With DFT (PBE), we obtain for rhombohedral GeMg2S6Ti (space group R3, no. 146) (remark: doubtful: the gap is so narrow that the bands may be inverted) a harmonic mean of the directional hole effective masses of 0.824 m_0.
Calculations on monoclinic Au3Bi2Sn2 (space group Cm, no. 8) (external pressure of 9 GPa) with DFT (PBE) yield a DOS within ~0.2 eV of EF of 0.383 states/eV per atom.
With DFT (PBEsol), we obtain for enargite AsCu3S4 (biaxially strained by -0.75% in the (001) plane) an energy relative to the unstrained structure of 1.189 meV per atom and an average in-plane stress (σxx + σyy)/2 (tensile > 0) of -1.289 GPa.
Calculations on zinc-blende CSi with PET-MAD-S 1.6+D3(BJ) (machine-learned potential) yield a bulk elastic modulus of 208 GPa. Measurements on it find a bulk modulus of 224 GPa (β (cubic)).
With DFT (PBEsol), we obtain for tetragonal BaO6SrZr2 (space group P4/mmm, no. 123) (+1.5% biaxial strain in (001), no Poisson relaxation) a mean nearest-neighbour (NN) spacing of 2.261 angstrom, a minimum first-shell coordination distance d_min of Sr of 2.926 angstrom and a first-shell Sr bond distance (max.) of 2.984 angstrom.
Calculations on Mn3Co2PtGe6 (space group Cmmm) with DFT (PBEsol) yield a density of 8.643 g/cm3, a mean nearest-neighbour (NN) spacing of 2.458 angstrom, a unit cell dimension a of 5.074 angstrom, a unit-cell parameter b of 8.727 angstrom, a c of 7.928 angstrom and an average distance from the Pt site to its 10 nearest neighbors of 2.532 angstrom.
Calculations on cristobalite-like BO4P (biaxially strained by +2.25% in the (001) plane) with r2SCAN meta-GGA yield a unit cell dimension a of 4.452 angstrom, a c of 6.579 angstrom, a density of 2.693 g/cm3, a mean nearest-neighbour (NN) spacing of 1.476 angstrom, a minimum first-shell coordination distance d_min of B of 1.466 angstrom and a first-shell B bond distance (max.) of 1.466 angstrom. Experiment gives unstrained BO4P (high-cristobalite type, I-4) a density of 2.802 g/cm³ (X-ray density). Experiment gives unstrained BO4P (low-cristobalite type, I-4) a = 4.345, c = 6.641 Å (298 K, powder XRD).
Calculations on Nb6AsP5 (space group Imm2) (+2.4% uniaxial strain along [010]) with DFT (PBEsol) yield a mean atomic volume of 15.9 Å³/atom.
With r2SCAN meta-GGA, we obtain for rhombohedral N2RuZr (space group R-3m, no. 166) (shear strain of +3.6% between the [0001] and [1-100] directions) a lowest optical phonon frequency at Γ (imaginary shown as negative) of 81.49 cm⁻¹.
Calculations on monoclinic HfNbO8V2 (space group C2/m, no. 12) (biaxially strained by +2.4% in the (100) plane) with DFT (PBE) yield a first-shell Nb bond distance (max.) of 2.026 angstrom and a lattice strain perpendicular to the (100) planes of -3.047 %.
Calculations on monoclinic AsMoP (space group Cm, no. 8) (+2.4% strain along [100], no Poisson relaxation) with rSCAN yield a calculated energy band gap of 0.00 eV.
Calculations on CaZn3O4 (space group I-42m) with MACE-MPA-0 (machine-learned potential) yield an arithmetic mean of the Voigt and Reuss shear moduli of 28.62 GPa, a Young's modulus (Voigt–Reuss–Hill average) of 78.91 GPa, a C11 of 133.0 GPa, a C12 of 98.50 GPa, a C13 of 98.15 GPa and a C33 of 121.5 GPa.
With AM05, we obtain for orthorhombic GeSiTaTi (space group Pmmm, no. 47) a calculated energy band gap of 0.00 eV.
Calculations on tetragonal Na2O3Zn2 (space group P4_32_12, no. 96) (+2% biaxial strain in (100), no Poisson relaxation) with PET-OMat-S+D3(BJ) (machine-learned potential) yield an energy relative to the unstrained structure of 5.390 meV per atom and an average in-plane stress (σxx + σyy)/2 (tensile > 0) of 3.187 GPa.
Calculations on tetragonal Ag2CaHfSn4 (space group P4/mmm, no. 123) (uniaxial [110] strain of -1%) with DFT (PBEsol) yield a mean atomic volume of 21.8 Å³/atom.
Calculations on orthorhombic CuS3Ta (space group Pnma, no. 62) (biaxially strained by +0.5% in the (001) plane) with r2SCAN meta-GGA yield an energy relative to the unstrained structure of 0.444 meV per atom and an average in-plane stress (σxx + σyy)/2 (tensile > 0) of 0.598 GPa.
Calculations on Hf2TiNbN4 (space group Pmmm) (-1% biaxial strain in the (100) plane) with DFT (PBEsol) yield a unit cell dimension a of 3.131 angstrom, a unit-cell parameter b of 4.361 angstrom, a c of 6.188 angstrom, a density of 10.88 g/cm3, a mean nearest-neighbour (NN) spacing of 2.171 angstrom and a minimum first-shell coordination distance d_min of N of 2.154 angstrom.
With SCAN, we obtain for orthorhombic InN3ScY (space group Imm2, no. 44) (remark: doubtful) a harmonic mean of the directional hole effective masses of 0.629 m_0.
Calculations on c-O2Zr with PW91 yield an electron band mass of 0.81 m_0.
With PET-OMat-S (machine-learned potential), we obtain for cubic AgCu2Sn (space group F-43m, no. 216) (remark: without LO-TO splitting) a maximum zone-center phonon frequency (no LO-TO splitting) of 154 cm⁻¹.
With DFT (PBEsol), we obtain for rhombohedral C5Si3Sn2 (space group R3m, no. 160) a formation energy of 0.51 eV atom⁻¹.
With HSE06@PBE, we obtain for monoclinic CdMg2O6Zn3 (space group Cm, no. 8) a calculated minimum vertical band gap of 2.803 eV.
With DFT (PBEsol), we obtain for orthorhombic O8Ti3W (space group Cmmm, no. 65) a formation energy of -2.84 eV atom⁻¹.
Calculations on cubic CaF3Tl (space group Pm-3m, no. 221) with PBE0@PBE yield a calculated minimum vertical band gap of 6.567 eV.